Calculated properties

Formula; Symmetry; System; Functional; Density of states within about 0.2 eV of the Fermi level [states/eV per atom]
cubic Pt12W; Im-3; (001) surface, slab thickness = 3.7 Å; GGA-PBEsol; 1.692